Computed values

HSE06 on r2SCAN geometries predicts that a Ga atom (bonded to 4 O at 1.81 to 1.90 Å) in InGaZnO4 (amorphous, low density, 5.24 g/cm³) (defect-free, quenched sample 5) (remark: such values missed their lab check; a learned potential made the glass) has a quadrupole coupling C_Q of ⁷¹Ga of -22.5 MHz.